Computed values

With ωB97X-D3(BJ), we obtain for gaseous NbCl3⁺ (doublet, cation of: niobium trichloride) a Nb–Cl distance (center to ligand) of 2.190 Å and a Cl–Nb–Cl angle of 118 degrees.
Calculations on the ligand redistribution Nb(CH₃)₃Cl₂(g) + AlCl₃(g) → Nb(CH₃)₂Cl₃(g) + Al(CH₃)Cl₂(g) with ωB97X-D3(BJ) yield a length of the newly formed Nb–Cl bond in the first product of 2.27 Å, a Mayer bond order (MBO) of the newly formed Nb–Cl bond in the first product of 1.08, a Hirshfeld partial charge on the Nb atom of the first product of 0.77 e, a new Al–C bond length in the second product of 1.93 Å, a second-product Mayer bond order for the newly created Al–C bond of 1.13 and a Hirshfeld partial charge q(Al) in the second product of 0.56 e.
With ωB97X-D3(BJ), we obtain for NbCl₅ + Si₂H₆ → Nb(SiH₃)Cl₄ + SiH₃Cl (silylation, gas phase) a d(Nb-Cl) for the reacting bond of reactant 1 of 2.30 Å, a Mayer bond index for the Nb-Cl bond that reacts in the first reactant of 1.13, a q(Nb) (Hirshfeld, reactant 1) of 0.74 e, a r_Si–Si (reacting bond, reactant 2) of 2.33 Å, a Mayer bond order of the reacting Si–Si bond in the second reactant of 0.95 and a partial atomic charge (Hirshfeld) on the reacting silicon of the second reactant of 0.2 e.
Calculations on NbCl₅ + SiHCl₃ → Nb(SiCl₃)Cl₄ + HCl (silylation, gas phase) with ωB97X-D3(BJ) yield a d(Nb-Cl) for the reacting bond of reactant 1 of 2.30 Å, a Mayer bond index for the Nb-Cl bond that reacts in the first reactant of 1.13, a q(Nb) (Hirshfeld, reactant 1) of 0.74 e, a length of the reacting H–Si bond in the second reactant of 1.47 Å and a second-reactant Mayer bond order for the H–Si bond that undergoes reaction of 0.94.
Calculations on the transition state of the gas-phase silylation NbCl5 + SiHCl3 → Nb(SiCl3)Cl4 + HCl (singlet path) with ωB97X-D3(BJ) yield a breaking Nb–Cl bond length of 2.71 Å, an order of the breaking niobium-chlorine bond from Mayer analysis of 0.56, a breaking H–Si bond length of 1.81 Å, an order of the breaking hydrogen-silicon bond from Mayer analysis of 0.24, a forming Nb–Si bond length of 2.75 Å and a forming-bond Nb-Si Mayer BO of 0.64.